Relaxed structures from a DFT study of an O vacancy near the interface of amorphous HfO2 on amorphous SiO2 (model 2)

They can include metastable forms and reference structures, such as a clean host or a free molecule. Learned potentials proposed many of the starting structures, and made any amorphous part.

A reaction's end (Hf40O149Si35), relaxed in r2SCAN:
224
Lattice="11 0 0 0 11 0 0 0 24.807" pbc="T T T"
O 3.115 1.675 0.009
Hf 7.721 1.777 0.319
O 4.965 9.379 0.435
O 7.248 8.027 0.491
O 2.432 9.896 0.461
Hf 1.401 0.73 0.679
O 0.741 7.686 0.705
O 8.718 3.343 1.048
Hf 6.636 4.512 1.098
O 5.315 6.167 1.144
Hf 8.61 9.271 1.304
O 4.529 3.845 1.439
Hf 10.529 4.214 1.489
Hf 4.515 1.866 1.62
O 0.287 2.221 1.636
Hf 3.36 5.549 1.635
O 8.226 0.231 1.722
Hf 5.405 8.032 1.834
O 6.518 2.295 1.998
O 3.373 7.758 1.961
O 1.547 4.502 2.166
Hf 1.551 8.703 2.169
O 0.649 10.662 2.237
O 9.881 8.518 2.522
O 2.744 1.253 2.582
O 7.386 5.304 2.665
O 6.835 9.224 2.835
O 5.113 0.318 2.889
O 10.238 5.492 3.013
Hf 7.066 0.371 3.366
Hf 0.668 1.402 3.535
O 1.147 7.252 3.597
O 3.256 5.673 3.672
O 5.425 7.203 3.911
Hf 1.26 5.17 4.039
Hf 10.113 7.308 4.056
O 2.289 9.641 4.154
Hf 3.613 0.196 4.3
O 0.033 3.217 4.384
Hf 7.174 5.547 4.558
O 7.561 1.793 4.687
O 10.19 0.788 4.752
O 8.248 7.311 4.857
O 7.889 10.154 4.913
O 1.984 1.324 5.045
O 5.506 4.433 4.997
Hf 6.462 8.614 5.011
O 4.462 1.9 5.057
O 4.98 10.008 5.233
O 10.717 8.892 5.288
O 8.118 4.088 5.392
Hf 4.249 6.009 5.42
O 10.977 5.968 5.522
Hf 9.44 2.618 5.65
O 2.454 4.539 5.651
Hf 6.183 2.679 5.955
Hf 1.664 8.97 5.968
O 6.256 6.671 6.149
Hf 9.477 10.39 6.126
Hf 2.919 2.733 6.221
O 3.072 7.509 6.197
O 2.83 10.419 6.847
O 6.052 0.912 7.028
O 6.339 8.932 7.035
O 8.937 1.123 7.091
O 4.55 3.146 7.263
O 9.954 3.835 7.25
Hf 0.035 5.598 7.439
O 0.335 10.142 7.468
Hf 4.881 10.268 7.521
O 4.385 5.697 7.64
O 8.876 9.07 7.572
O 7.181 3.252 7.748
Hf 7.502 7.383 7.74
O 1.031 7.578 7.735
O 1.838 2.189 7.782
O 9.477 6.704 8.05
O 1.815 5.058 8.255
Hf 2.982 6.876 8.331
Hf 1.734 0.204 8.647
Hf 7.326 1.263 8.689
Hf 10.479 8.595 8.727
Hf 5.356 4.176 8.804
O 7.091 5.522 8.794
O 3.953 8.65 8.773
O 3.656 0.559 9.039
Hf 8.718 4.153 8.989
O 6.108 10.595 9.119
Hf 1.51 3.415 9.491
O 10.69 4.576 9.481
O 7.145 8.068 9.508
O 5.907 2.385 9.716
O 0.536 1.547 9.759
O 3.522 3.5 9.959
O 1.714 9.608 10.034
O 10.222 9.994 10.209
O 8.08 0.261 10.354
O 2.942 6.77 10.39
O 10.794 7.407 10.405
O 5.2 5.364 10.468
Hf 4.447 1.387 10.78
O 8.676 5.342 10.825
Hf 3.513 8.732 10.823
Hf 6.573 9.613 10.79
Hf 9.869 1.017 10.865
Hf 6.859 6.469 10.927
O 1.48 4.53 11.23
O 4.615 10.368 11.21
O 5.356 7.995 11.276
Hf 10.647 5.51 11.354
Hf 3.48 5.029 11.587
Hf 0.266 9.029 11.733
O 2.709 1.676 11.766
O 9.97 3.167 11.811
O 7.971 8.074 11.792
O 5.958 1.265 12.143
O 0.428 0.347 12.223
O 2.182 9.009 12.619
O 4.766 3.944 12.728
O 0.348 7.079 12.744
O 8.638 1.28 12.754
O 6.538 5.905 12.803
Si 1.673 1.175 12.899
O 7.223 10.112 12.876
Si 8.936 2.9 13.021
O 7.475 3.525 12.984
Si 7.097 0.744 13.08
Si 8.317 8.852 13.146
O 9.816 9.381 13.061
O 2.756 5.979 13.234
Si 6.165 4.454 13.364
O 0.321 4.91 13.682
O 1.167 2.418 13.811
Si 1.295 6.257 13.809
O 2.448 0.213 13.96
Si 2.359 9.626 14.143
O 9.678 3.089 14.451
Si 0.245 3.509 14.527
O 7.929 8.11 14.507
O 6.875 1.054 14.63
O 3.709 8.976 14.708
O 6.126 4.426 14.988
O 1.119 9.311 15.16
O 1.296 6.788 15.347
O 8.363 5.746 15.663
Si 8.491 7.369 15.831
O 5.926 9.87 15.775
Si 6.068 0.462 15.882
O 4.577 1.099 15.992
O 0.719 3.87 16.021
O 10.003 7.856 16.004
Si 4.617 8.951 16.029
Si 0.591 8.069 16.081
Si 7.17 4.742 16.171
O 5.11 7.455 16.319
O 7.713 3.366 16.82
O 2.626 2.468 17.036
O 7.595 7.772 17.127
O 6.894 0.884 17.203
Si 4.066 1.847 17.345
O 3.781 9.491 17.298
Si 1.345 3.361 17.417
O 6.391 5.466 17.391
Si 6.171 7.048 17.478
O 0.905 8.275 17.662
Si 6.828 2.405 17.774
O 5.258 2.867 17.767
O 0.144 2.582 18.2
O 1.887 4.511 18.443
O 3.915 0.798 18.565
Si 3.589 10.235 18.723
O 5.581 7.441 18.895
Si 0.813 9.062 19.096
O 2.077 10.043 19.192
O 10.535 10.053 19.244
O 7.415 2.368 19.251
O 9.585 4.313 19.535
Si 10.572 3.013 19.661
O 4.558 9.638 19.857
Si 2.044 4.397 20.069
O 8.146 10.906 20.129
Si 5.211 8.226 20.242
Si 8.135 1.493 20.388
O 9.722 1.867 20.393
O 0.799 8.084 20.385
O 3.496 3.851 20.52
O 7.832 6.201 20.506
O 9.034 8.457 20.483
Si 9.457 9.999 20.454
O 0.875 3.373 20.565
Si 9.049 5.169 20.809
O 1.832 5.812 20.769
O 4.25 7.3 21.142
O 6.542 8.504 21.088
Si 7.895 7.652 21.248
O 10.279 6.059 21.3
Si 0.7 6.795 21.358
O 5.939 4.111 21.605
O 7.351 1.884 21.742
Si 4.359 3.945 21.887
O 10.024 10.387 21.916
O 8.543 4.183 21.988
Si 7.183 3.387 22.35
O 4.202 2.471 22.609
O 3.912 5.274 22.726
Si 4.294 6.878 22.711
O 8.229 7.521 22.83
O 0.927 7.084 22.923
O 3.88 10.741 23.206
O 5.778 6.973 23.313
O 3.467 8.074 23.475
Si 9.972 10.827 23.468
Si 4.23 1.258 23.665
O 8.836 0.936 23.779
O 0.396 0.478 23.862
O 6.879 3.241 23.935
Si 7.233 7.007 23.999
Si 3.687 9.476 24.278
Si 0.961 6.49 24.448
O 9.615 9.608 24.486
O 7.642 5.601 24.594
O 5.523 1.204 24.683
O 10.866 5.305 24.722
O 2.414 5.852 24.765

A reaction's end (H2Hf40O149Si35), relaxed in HSE06:
226
Lattice="11 0 0 0 11 0 0 0 24.807" pbc="T T T"
O 3.12 1.668 0.001
Hf 7.731 1.775 0.303
O 4.958 9.371 0.426
O 2.433 9.889 0.444
O 7.241 8.026 0.48
Hf 1.406 0.72 0.657
O 0.748 7.679 0.701
O 8.729 3.332 1.04
Hf 6.635 4.503 1.097
O 5.314 6.156 1.158
Hf 8.611 9.266 1.279
O 4.526 3.839 1.446
Hf 10.536 4.206 1.497
Hf 4.517 1.861 1.607
O 0.3 2.211 1.619
Hf 3.36 5.543 1.646
O 8.21 0.216 1.699
Hf 5.402 8.027 1.825
O 6.519 2.295 1.964
O 3.375 7.757 1.965
O 1.549 4.499 2.173
Hf 1.556 8.698 2.161
O 0.657 10.655 2.214
O 9.863 8.518 2.517
O 2.745 1.242 2.579
O 7.389 5.277 2.667
O 6.816 9.22 2.826
O 5.112 0.338 2.899
O 10.248 5.498 3.013
Hf 7.066 0.361 3.353
Hf 0.662 1.39 3.508
O 1.138 7.26 3.587
O 3.242 5.678 3.683
O 5.427 7.189 3.909
Hf 1.25 5.176 4.039
Hf 10.108 7.312 4.051
O 2.273 9.663 4.168
Hf 3.609 0.207 4.305
O 10.985 3.2 4.327
Hf 7.157 5.542 4.553
O 10.151 0.763 4.689
O 7.546 1.784 4.665
O 8.239 7.3 4.846
O 7.872 10.138 4.894
O 1.972 1.357 5.045
O 5.488 4.436 4.987
Hf 6.448 8.606 5.006
O 4.462 1.9 5.069
O 4.967 10.002 5.231
O 10.714 8.892 5.293
O 8.064 4.062 5.405
Hf 4.242 6.008 5.432
O 10.976 5.976 5.518
Hf 9.419 2.602 5.617
O 2.434 4.532 5.655
Hf 6.194 2.692 5.96
Hf 1.659 8.979 5.982
O 6.251 6.668 6.145
Hf 9.45 10.382 6.102
Hf 2.954 2.744 6.229
O 3.062 7.511 6.207
H 0.294 1.67 6.36
O 2.829 10.429 6.865
O 6.022 0.928 7.039
H 0.017 1.968 6.992
O 6.337 8.923 7.028
O 8.852 1.099 7.052
O 4.586 3.196 7.245
O 9.909 3.877 7.237
Hf 0.032 5.605 7.438
O 0.341 10.15 7.475
Hf 4.888 10.27 7.529
O 8.877 9.065 7.551
O 4.382 5.712 7.654
Hf 7.503 7.383 7.74
O 1.026 7.587 7.738
O 7.175 3.253 7.771
O 2.011 2.207 7.873
O 9.479 6.711 8.051
O 1.811 5.072 8.265
Hf 2.979 6.885 8.341
Hf 1.768 0.196 8.674
Hf 7.32 1.263 8.686
Hf 10.471 8.607 8.717
Hf 5.365 4.182 8.821
O 7.096 5.526 8.8
O 3.953 8.654 8.779
Hf 8.724 4.156 8.987
O 3.687 0.516 9.078
O 6.14 10.576 9.107
Hf 1.537 3.432 9.512
O 10.699 4.575 9.474
O 7.189 8.068 9.513
O 0.532 1.562 9.718
O 5.899 2.379 9.722
O 3.543 3.529 9.991
O 1.736 9.619 10.056
O 10.238 10.006 10.199
O 8.085 0.272 10.359
O 2.962 6.789 10.401
O 10.807 7.426 10.398
O 5.221 5.374 10.484
Hf 9.869 1.043 10.849
Hf 4.465 1.381 10.804
O 8.697 5.356 10.821
Hf 3.542 8.746 10.826
Hf 6.609 9.614 10.789
Hf 6.878 6.477 10.933
O 1.494 4.561 11.232
O 4.664 10.368 11.229
Hf 10.662 5.54 11.335
O 5.382 8.001 11.261
Hf 3.5 5.051 11.6
Hf 0.28 9.046 11.725
O 2.709 1.668 11.759
O 9.968 3.151 11.801
O 7.981 8.086 11.805
O 0.428 0.363 12.204
O 5.965 1.282 12.169
O 2.188 9.025 12.628
O 4.779 3.972 12.749
O 0.36 7.087 12.733
O 8.642 1.286 12.762
O 6.564 5.913 12.808
Si 1.669 1.181 12.892
O 7.241 10.121 12.878
Si 8.943 2.901 13.021
O 7.487 3.533 12.991
Si 7.107 0.75 13.092
O 9.831 9.387 13.057
O 2.759 5.994 13.245
Si 8.335 8.866 13.155
Si 6.184 4.469 13.372
O 0.327 4.921 13.679
O 1.17 2.432 13.792
Si 1.296 6.267 13.806
O 2.427 0.225 13.964
Si 2.353 9.639 14.152
O 9.692 3.099 14.443
Si 0.256 3.519 14.517
O 7.955 8.127 14.517
O 6.884 1.046 14.641
O 3.707 9.007 14.721
O 6.147 4.445 14.992
O 1.12 9.317 15.17
O 1.279 6.799 15.342
O 8.37 5.767 15.687
Si 8.495 7.388 15.848
O 5.923 9.879 15.798
Si 6.073 0.469 15.894
O 4.586 1.107 16.004
O 0.739 3.868 16.008
O 10.002 7.875 16.041
Si 4.609 8.97 16.042
Si 0.592 8.076 16.091
Si 7.177 4.762 16.182
O 5.096 7.472 16.325
O 7.711 3.387 16.835
O 2.633 2.47 17.042
O 7.582 7.789 17.128
O 6.903 0.9 17.205
O 3.777 9.504 17.312
Si 4.07 1.85 17.356
Si 1.353 3.365 17.409
O 6.382 5.485 17.39
Si 6.162 7.063 17.476
O 0.922 8.274 17.667
Si 6.829 2.417 17.778
O 5.26 2.868 17.779
O 0.146 2.595 18.186
O 1.891 4.513 18.435
O 3.909 0.803 18.574
Si 3.587 10.242 18.736
O 5.575 7.453 18.894
Si 0.82 9.055 19.102
O 2.079 10.039 19.21
O 10.538 10.04 19.239
O 7.418 2.374 19.252
O 9.595 4.321 19.533
Si 10.578 3.019 19.647
O 4.559 9.644 19.865
Si 2.045 4.395 20.059
O 8.158 10.912 20.118
Si 5.21 8.231 20.242
Si 8.145 1.497 20.378
O 9.729 1.872 20.374
O 0.799 8.076 20.389
Si 9.462 10.001 20.447
O 3.494 3.849 20.514
O 7.84 6.206 20.498
O 9.03 8.464 20.49
O 0.88 3.368 20.55
Si 9.052 5.174 20.803
O 1.826 5.806 20.758
O 4.253 7.3 21.137
O 6.541 8.501 21.086
Si 7.893 7.652 21.246
O 10.277 6.061 21.302
Si 0.7 6.788 21.359
O 5.934 4.096 21.602
O 7.364 1.884 21.733
Si 4.354 3.94 21.88
O 10.032 10.393 21.902
O 8.537 4.186 21.973
Si 7.185 3.384 22.339
O 4.191 2.469 22.602
O 3.912 5.272 22.712
Si 4.293 6.874 22.701
O 8.215 7.512 22.827
O 0.935 7.061 22.924
O 3.88 10.738 23.197
O 5.769 6.964 23.315
O 3.47 8.074 23.459
Si 9.976 10.823 23.454
Si 4.229 1.254 23.653
O 0.397 0.475 23.847
O 8.839 0.924 23.767
O 6.891 3.239 23.924
Si 7.223 7 23.996
Si 3.687 9.472 24.264
Si 0.971 6.479 24.451
O 9.62 9.603 24.468
O 7.634 5.601 24.598
O 5.519 1.206 24.666
O 10.88 5.295 24.733
O 2.423 5.848 24.773

A reaction's end (H2Hf40O149Si35), relaxed in HSE06:
226
Lattice="11 0 0 0 11 0 0 0 24.807" pbc="T T T"
Hf 7.754 1.78 0.275
O 4.981 9.388 0.435
O 2.456 9.891 0.434
O 7.249 8.037 0.473
Hf 1.43 0.726 0.643
O 0.77 7.685 0.677
O 8.756 3.328 1.025
Hf 6.665 4.493 1.118
O 5.357 6.154 1.185
Hf 8.627 9.279 1.255
O 4.552 3.835 1.434
Hf 10.566 4.203 1.466
Hf 4.544 1.857 1.589
O 0.332 2.212 1.598
Hf 3.392 5.544 1.635
O 8.238 0.228 1.678
Hf 5.423 8.035 1.828
O 6.546 2.291 1.941
O 3.399 7.755 1.952
O 1.582 4.504 2.14
Hf 1.579 8.704 2.132
O 0.686 10.661 2.202
O 9.891 8.533 2.478
O 2.78 1.247 2.57
O 7.394 5.198 2.734
O 6.837 9.233 2.824
O 5.142 0.353 2.905
O 10.272 5.511 2.966
Hf 7.099 0.388 3.336
Hf 0.708 1.396 3.501
O 1.165 7.265 3.554
O 3.272 5.665 3.675
O 5.44 7.21 3.911
Hf 1.268 5.18 4
Hf 10.131 7.327 4.01
O 2.312 9.676 4.151
Hf 3.647 0.225 4.314
O 0.025 3.209 4.276
O 7.542 1.834 4.622
Hf 7.184 5.54 4.606
O 10.252 0.763 4.746
O 8.258 7.307 4.795
O 7.933 10.164 4.875
O 2.021 1.385 5.022
Hf 6.5 8.627 4.981
O 4.503 1.909 5.095
O 5.504 4.455 5.062
O 10.75 8.912 5.245
O 5.008 10.014 5.245
Hf 4.259 6.043 5.424
O 8.071 4.069 5.512
O 10.977 5.986 5.46
Hf 9.463 2.606 5.591
O 2.406 4.553 5.652
Hf 1.68 9.013 5.947
Hf 6.228 2.687 5.996
O 6.261 6.733 6.149
Hf 9.499 10.379 6.118
Hf 2.949 2.767 6.217
O 3.043 7.524 6.198
O 2.871 10.472 6.819
O 8.862 1.143 6.926
O 6.451 9.004 7.007
O 6.093 0.943 7.084
O 10.084 3.75 7.178
O 4.574 3.15 7.281
Hf 0.078 5.535 7.348
O 0.372 10.211 7.431
Hf 4.93 10.292 7.51
O 4.353 5.698 7.621
O 9.064 8.912 7.586
O 0.973 7.538 7.722
O 1.872 2.215 7.785
Hf 7.503 7.43 7.764
O 7.19 3.263 7.862
O 9.279 6.272 7.916
O 1.817 5.049 8.264
Hf 2.958 6.868 8.314
Hf 1.774 0.282 8.599
O 3.939 8.667 8.729
Hf 7.385 1.232 8.764
Hf 8.656 4.452 8.836
O 6.931 5.607 8.783
Hf 10.658 8.717 8.839
Hf 5.314 4.143 8.858
H 9.347 0.806 9.005
O 3.667 0.534 9.088
O 6.19 10.558 9.085
Hf 1.474 3.424 9.511
O 10.661 4.576 9.478
O 7.188 8.098 9.546
O 0.56 1.567 9.799
O 5.9 2.366 9.776
H 8.683 2.606 9.78
O 1.558 9.552 9.893
O 3.498 3.488 9.996
O 2.908 6.816 10.37
O 10.734 7.419 10.413
O 10.084 9.95 10.367
O 5.142 5.366 10.495
O 7.852 0.324 10.647
O 8.601 5.418 10.717
Hf 9.817 0.921 10.829
Hf 3.481 8.777 10.751
Hf 6.569 9.635 10.831
Hf 4.432 1.421 10.865
Hf 6.776 6.507 10.941
O 1.454 4.551 11.23
O 5.274 8.006 11.23
O 4.627 10.39 11.205
Hf 10.579 5.432 11.37
Hf 3.436 5.069 11.606
O 2.661 1.656 11.806
Hf 0.181 8.972 11.845
O 9.914 3.417 11.92
O 7.86 8.101 11.872
O 0.397 0.276 12.215
O 5.847 1.334 12.302
O 2.148 9.007 12.592
O 8.634 1.377 12.765
O 4.699 3.992 12.769
O 6.484 5.927 12.812
O 0.281 7.023 12.773
Si 1.616 1.128 12.911
O 7.186 10.154 12.948
O 7.413 3.564 13.044
Si 7.095 0.8 13.091
Si 8.892 2.986 13.082
O 2.725 6.035 13.237
Si 8.227 8.87 13.226
O 9.75 9.329 13.157
Si 6.101 4.491 13.4
O 0.366 4.861 13.73
O 1.055 2.336 13.83
Si 1.265 6.232 13.834
O 2.411 0.183 13.969
Si 2.343 9.598 14.132
O 9.629 3.131 14.518
Si 0.212 3.474 14.566
O 7.853 8.117 14.58
O 6.935 1.069 14.666
O 3.69 8.965 14.712
O 6.064 4.48 15.021
O 1.091 9.267 15.125
O 1.254 6.764 15.369
O 8.321 5.758 15.701
O 5.902 9.894 15.773
Si 6.084 0.481 15.885
Si 8.455 7.375 15.881
O 4.598 1.129 15.996
O 0.716 3.813 16.05
O 9.97 7.857 16.026
Si 4.607 8.964 16.029
Si 0.56 8.054 16.082
Si 7.123 4.758 16.196
O 5.111 7.475 16.327
O 7.671 3.378 16.823
O 2.63 2.439 17.063
O 6.888 0.885 17.225
O 7.578 7.77 17.188
O 3.773 9.491 17.303
Si 4.077 1.837 17.363
Si 1.348 3.322 17.44
O 6.352 5.474 17.423
Si 6.144 7.054 17.502
O 0.893 8.278 17.652
Si 6.821 2.405 17.791
O 5.253 2.859 17.812
O 0.156 2.548 18.236
O 1.883 4.486 18.447
O 3.929 0.779 18.573
Si 3.579 10.225 18.728
O 5.534 7.439 18.91
Si 0.804 9.061 19.085
O 2.06 10.048 19.179
O 10.519 10.04 19.224
O 7.441 2.377 19.253
O 9.611 4.312 19.545
Si 10.585 3.007 19.684
O 4.521 9.621 19.88
Si 2.046 4.388 20.069
O 8.151 10.916 20.137
Si 5.188 8.217 20.26
Si 8.144 1.501 20.395
O 9.727 1.873 20.421
O 0.796 8.082 20.372
Si 9.457 10.001 20.444
O 3.497 3.845 20.514
O 7.846 6.204 20.491
O 9.019 8.468 20.494
O 0.885 3.37 20.585
O 1.832 5.812 20.742
Si 9.062 5.178 20.803
O 6.528 8.489 21.092
O 4.25 7.279 21.162
Si 7.887 7.647 21.245
O 10.284 6.07 21.302
Si 0.71 6.794 21.345
O 5.939 4.112 21.597
O 7.35 1.895 21.74
Si 4.362 3.932 21.875
O 10.059 10.388 21.887
O 8.541 4.196 21.978
Si 7.186 3.4 22.338
O 4.216 2.453 22.583
O 3.908 5.25 22.722
Si 4.302 6.849 22.723
O 8.214 7.499 22.825
O 0.965 7.069 22.906
O 3.909 10.727 23.186
O 5.784 6.91 23.334
Si 10.003 10.828 23.435
O 3.503 8.065 23.479
Si 4.258 1.243 23.637
O 8.87 0.935 23.741
O 0.425 0.472 23.831
O 6.899 3.262 23.926
Si 7.24 6.986 24.008
Si 3.716 9.471 24.265
Si 1.001 6.483 24.432
O 9.636 9.609 24.446
O 5.551 1.2 24.646
O 7.685 5.613 24.647
O 10.918 5.291 24.703
O 3.15 1.66 24.792
O 2.457 5.863 24.763

A reaction's end (Hf40O149Si35), relaxed in HSE06:
224
Lattice="11 0 0 0 11 0 0 0 24.807" pbc="T T T"
O 3.121 1.674 0.004
Hf 7.734 1.783 0.306
O 4.96 9.38 0.436
O 7.242 8.033 0.484
O 2.435 9.899 0.452
Hf 1.41 0.732 0.678
O 0.754 7.686 0.701
O 8.738 3.337 1.035
Hf 6.636 4.508 1.101
O 5.319 6.163 1.161
Hf 8.613 9.274 1.279
O 4.526 3.847 1.439
Hf 10.541 4.215 1.487
Hf 4.526 1.87 1.606
O 0.3 2.221 1.643
Hf 3.362 5.55 1.64
O 8.215 0.225 1.711
Hf 5.406 8.032 1.832
O 6.524 2.319 1.96
O 3.38 7.76 1.964
O 1.552 4.506 2.169
Hf 1.563 8.703 2.163
O 0.664 10.663 2.236
O 9.864 8.518 2.512
O 2.757 1.248 2.577
O 7.389 5.28 2.673
O 6.824 9.225 2.837
O 5.13 0.349 2.897
O 10.251 5.49 3.015
Hf 7.079 0.357 3.371
Hf 0.672 1.401 3.536
O 1.141 7.26 3.586
O 3.249 5.681 3.676
O 5.433 7.195 3.915
Hf 1.257 5.174 4.039
Hf 10.113 7.315 4.046
O 2.298 9.645 4.16
Hf 3.622 0.202 4.295
O 0.032 3.21 4.383
Hf 7.167 5.541 4.559
O 7.553 1.784 4.684
O 10.19 0.792 4.752
O 8.245 7.3 4.842
O 7.895 10.142 4.908
O 1.993 1.326 5.04
O 5.499 4.434 5.002
Hf 6.464 8.608 5.012
O 4.46 1.896 5.074
O 4.985 10.009 5.231
O 10.72 8.898 5.283
O 8.087 4.067 5.404
Hf 4.245 6.004 5.424
O 10.981 5.98 5.516
Hf 9.434 2.616 5.648
O 2.454 4.532 5.643
Hf 6.182 2.679 5.962
Hf 1.666 8.97 5.969
O 6.261 6.671 6.149
Hf 9.48 10.391 6.126
Hf 2.921 2.732 6.225
O 3.062 7.501 6.204
O 2.829 10.411 6.862
O 6.053 0.914 7.039
O 6.336 8.928 7.036
O 8.935 1.126 7.08
O 9.944 3.847 7.242
O 4.553 3.153 7.262
Hf 0.032 5.601 7.432
O 0.333 10.137 7.468
Hf 4.884 10.269 7.529
O 4.379 5.697 7.642
O 8.88 9.062 7.562
Hf 7.5 7.385 7.747
O 1.023 7.576 7.738
O 1.843 2.184 7.786
O 7.17 3.253 7.765
O 9.471 6.697 8.048
O 1.807 5.059 8.248
Hf 2.978 6.874 8.332
Hf 1.733 0.2 8.652
Hf 7.317 1.269 8.701
Hf 10.475 8.593 8.727
Hf 5.35 4.173 8.812
O 7.083 5.525 8.8
O 3.95 8.646 8.774
Hf 8.716 4.16 8.989
O 3.65 0.549 9.053
O 6.11 10.594 9.125
Hf 1.506 3.418 9.486
O 10.688 4.577 9.474
O 7.167 8.07 9.517
O 5.893 2.38 9.721
O 0.542 1.551 9.761
O 3.513 3.504 9.967
O 1.716 9.6 10.039
O 10.232 10 10.204
O 8.084 0.262 10.354
O 2.946 6.771 10.391
O 10.789 7.414 10.404
O 5.198 5.359 10.475
Hf 4.446 1.373 10.791
O 8.679 5.346 10.816
Hf 3.517 8.732 10.819
Hf 6.581 9.611 10.796
Hf 9.869 1.025 10.863
Hf 6.856 6.47 10.93
O 1.475 4.537 11.22
O 4.624 10.359 11.217
Hf 10.646 5.514 11.347
O 5.361 7.995 11.262
Hf 3.478 5.028 11.588
Hf 0.269 9.029 11.727
O 2.716 1.658 11.785
O 9.959 3.168 11.815
O 7.958 8.073 11.807
O 5.966 1.254 12.14
O 0.423 0.35 12.22
O 2.176 9.011 12.625
O 4.763 3.95 12.736
O 0.349 7.069 12.735
O 8.638 1.283 12.759
O 6.543 5.896 12.8
Si 1.667 1.168 12.905
O 7.234 10.114 12.878
Si 8.932 2.9 13.028
O 7.47 3.517 13
Si 7.101 0.744 13.082
O 9.818 9.372 13.053
O 2.748 5.975 13.235
Si 8.32 8.853 13.153
Si 6.162 4.454 13.368
O 0.321 4.905 13.68
O 1.161 2.415 13.807
Si 1.289 6.251 13.806
O 2.422 0.207 13.975
Si 2.343 9.622 14.151
O 9.68 3.089 14.451
Si 0.245 3.506 14.525
O 7.943 8.12 14.519
O 6.865 1.047 14.628
O 3.694 8.981 14.719
O 6.12 4.438 14.989
O 1.105 9.3 15.164
O 1.279 6.784 15.341
O 8.349 5.755 15.675
Si 8.484 7.373 15.845
O 5.911 9.875 15.779
Si 6.061 0.464 15.883
O 4.576 1.104 16
O 0.728 3.864 16.014
O 9.996 7.849 16.035
Si 4.603 8.959 16.036
Si 0.583 8.06 16.087
Si 7.157 4.751 16.174
O 5.095 7.465 16.326
O 7.699 3.377 16.822
O 2.63 2.471 17.041
O 7.579 7.776 17.13
O 6.896 0.889 17.193
O 3.776 9.5 17.306
Si 4.065 1.846 17.353
Si 1.349 3.363 17.412
O 6.371 5.474 17.389
Si 6.157 7.053 17.478
O 0.911 8.268 17.663
Si 6.826 2.405 17.771
O 5.258 2.859 17.779
O 0.146 2.591 18.193
O 1.888 4.511 18.438
O 3.902 0.798 18.57
Si 3.586 10.236 18.731
O 5.571 7.442 18.897
Si 0.816 9.051 19.097
O 7.424 2.361 19.241
O 2.079 10.03 19.203
O 10.539 10.041 19.241
O 9.597 4.322 19.535
Si 10.578 3.02 19.653
O 4.562 9.642 19.857
Si 2.046 4.395 20.062
O 8.162 10.91 20.13
Si 5.211 8.229 20.242
Si 8.146 1.496 20.379
O 9.728 1.874 20.38
O 0.798 8.073 20.383
O 3.495 3.851 20.516
O 7.845 6.21 20.5
O 9.039 8.468 20.504
Si 9.471 10.004 20.456
O 0.881 3.369 20.555
Si 9.055 5.175 20.805
O 1.828 5.807 20.761
O 4.252 7.308 21.143
O 6.544 8.501 21.082
Si 7.897 7.655 21.25
O 10.281 6.059 21.308
Si 0.702 6.789 21.359
O 5.935 4.102 21.602
O 7.36 1.889 21.729
Si 4.355 3.944 21.881
O 10.05 10.401 21.908
O 8.538 4.188 21.974
Si 7.185 3.387 22.339
O 4.193 2.474 22.604
O 3.914 5.277 22.713
Si 4.293 6.88 22.707
O 8.215 7.516 22.831
O 0.939 7.073 22.921
O 3.882 10.743 23.202
O 5.771 6.968 23.319
O 3.474 8.08 23.468
Si 9.982 10.832 23.461
Si 4.229 1.26 23.656
O 8.836 0.925 23.767
O 0.396 0.49 23.868
O 6.894 3.243 23.924
Si 7.224 7.004 24.001
Si 3.69 9.479 24.273
Si 0.975 6.489 24.448
O 9.626 9.61 24.472
O 7.638 5.606 24.602
O 5.522 1.211 24.668
O 10.883 5.306 24.725
O 2.425 5.855 24.767
